Simulation summary

Task: estimate the HSE06 result for an O vacancy near the interface of m-HfO2(001) on a-SiO2 (a-SiO2 side, 4.6 Å from interface 2, site with 2 Si nearest neighbors) (remark: one site in one model; a metastable level; this method missed its lab check; includes rebonding).
Answer: vertical level above the valence band of monoclinic HfO2, charge +1 to 0 3.24 eV, Franck-Condon relaxation energy in charge state 0 after the vertical transition from +1 2.14 eV and configuration coordinate displacement ΔQ for the +1/0 transition 3.3 amu^½ Å